Simulation summary

With PW6B95-D3(BJ)//ωB97X-D3(BJ), we obtain for the reactant complex of the gas-phase reaction Ru(dmpd)2 + Si(OH)4 → Ru(OSi(OH)3)(dmpd) + Hdmpd (singlet; second reactant: a molecular model of a silanol, in a model with no Si-H; surface modeled: silica; Hdmpd: 2,4-dimethyl-1,3-pentadiene, dmpd: 2,4-dimethylpentadienyl) (remark: not checked against measurements) a relative enthalpy at 298 K (vs. separated reactants) of -33.5 kJ/mol. Calculations on an intermediate of the gas-phase reaction MoCl5 + Si(NH2)3 → MoCl4 + SiCl(NH2)3 (triplet, with both the old and the new bonds, off the path; second reactant: a molecular model of a K centre, which is a threefold Si with an unpaired electron; surface modeled: silicon nitride) with PBE0-D3(BJ)//ωB97X-D3(BJ) (remark: not checked against measurements) yield a relative enthalpy at 298 K (vs. separated reactants) of -286.2 kJ/mol. With ωB97M-V//ωB97X-D3(BJ), we obtain for an intermediate in the gas-phase reaction PtCl2(CO)2 + Si2H6 → Pt(SiH3)Cl(CO)2 + SiH3Cl (singlet, Pt–Cl not yet broken, Pt–Si already formed, no other reacting bond present) (remark: not checked against measurements) a relative enthalpy at 298 K (vs. separated reactants) of -38.1 kJ/mol. Calculations on the product complex of the gas-phase ligand exchange Ti(N(CH3)2)4 + Al(CH3)3 → Ti(N(CH3)2)3(CH3) + Al(N(CH3)2)(CH3)2 (singlet state) with r2SCAN-D4//ωB97X-D3(BJ) (remark: not checked against measurements) yield a relative enthalpy at 298 K (vs. separated reactants) of -107.2 kJ/mol. Calculations on the precursor complex in the gas-phase ligand metathesis of RhCl(PF3)2 with Si2H6 giving RhH(PF3)2 and SiH3SiH2Cl (singlet state) with PBE0-D3(BJ)//ωB97X-D3(BJ) (remark: not checked against measurements) yield a relative enthalpy at 298 K (vs. separated reactants) of -100.1 kJ/mol. Calculations on the pre-reaction complex of the gas-phase protolysis IrF6 + CH3OH → Ir(CH3O)F5 + HF (quartet electronic state) with ωB97M-V//ωB97X-D3(BJ) (remark: not checked against measurements; strong spin-orbit coupling is left out) yield a relative enthalpy at 298 K (vs. separated reactants) of -31.8 kJ/mol. Calculations on the reactant complex of the gas-phase oxidative addition Rh(acac)(cod) + HCl → RhH(acac)(cod)Cl (singlet; acac: acetylacetonate, cod: 1,5-cyclooctadiene) with PBE0-D3(BJ)//ωB97X-D3(BJ) (remark: not checked against measurements) yield a relative enthalpy at 298 K (vs. separated reactants) of -33.5 kJ/mol. With PW6B95-D3(BJ)//ωB97X-D3(BJ), we obtain for the product complex of the gas-phase ligand exchange Ir(acac)(CO)2 + SiH2Cl2 → IrCl(CO)2 + SiH2ClOC(CH3)(CHC(CH3)(O)) (singlet; acac: acetylacetonate) (remark: not checked against measurements) a relative enthalpy at 298 K (vs. separated reactants) of -35.7 kJ/mol. With PW6B95-D3(BJ)//ωB97X-D3(BJ), we obtain for an intermediate of the gas-phase ligand exchange Rh(acac)(cod) + BH3 → RhH(cod) + BH2OC(CH3)(CHC(CH3)(O)) (singlet, with both the old and the new bonds; acac: acetylacetonate, cod: 1,5-cyclooctadiene) (remark: not checked against measurements) a relative enthalpy at 298 K (vs. separated reactants) of -84.6 kJ/mol. Calculations on the pre-reaction complex of the gas-phase reaction CH3C(O)OH + Si(OCH3)(OSiH3)3 → Si(OH)(OSiH3)3 + CH3OC(CH3)O (singlet; second reactant: a molecular model of a methoxy group; surface modeled: silica) with PW6B95-D3(BJ)//ωB97X-D3(BJ) (remark: not checked against measurements) yield a relative enthalpy at 298 K (vs. separated reactants) of -44.5 kJ/mol. With PBE0-D3(BJ)//ωB97X-D3(BJ), we obtain for the product complex of the gas-phase silylation ZrF4 + SiH4 → Zr(SiH3)F3 + HF (singlet) (remark: not checked against measurements) a relative enthalpy at 298 K (vs. separated reactants) of 172.6 kJ/mol. With ωB97M-V//ωB97X-D3(BJ), we obtain for the reactant complex of the gas-phase ligand exchange Ir(acac)(CO)2 + Al(CH3)2Cl → IrCl(CO)2 + Al(acac)(CH3)2 (singlet; acac: acetylacetonate) (remark: not checked against measurements) a relative enthalpy at 298 K (vs. separated reactants) of -70.8 kJ/mol.